Simulation summary

(110) cubic Na$_{2}$LiCoH$_{6}$ surface (Fm$\bar{3}$m), 7.4 Å film by SOGGA -> electron affinity χ 2.73 eV